rhombohedral Li2Pd3SN8 (space group R-3m, No. 166) / PBE / calculated density 5.214 g cm⁻³ / nearest-neighbor distance averaged over all atoms 1.896 Å / cell parameter a 6.100 Å / unit-cell parameter c 14.15 Å / mean first-shell distance ⟨R⟩ for the N site 1.917 Å
monoclinic BiSbSeTe2 (space group P21/m, No. 11) / MACE-MPA-0+D3(BJ) (machine-learned potential) / Voigt–Reuss–Hill shear modulus 17.75 GPa / Young's modulus (Voigt–Reuss–Hill average) 45.32 GPa
monoclinic ordered Si0.5Ge0.5 (space group Cm, No. 8) / PET-OMAD-S (machine-learned potential) / V/N 21 Å3/atom
rhombohedral ordered Sn0.25Si0.75O2 (space group R3m, No. 160) / LDA / V/N 19 Å3/atom